First-principles data

Compound & Space group & Method & Extinction coefficient k of the film at 193 nm & Re(ñ) of the film at 193 nm \\
\hline
Ba2Re6S11 & R-3c & r2SCAN with the gap of HSE06, with independent particles & 2.10 & 2.37 \\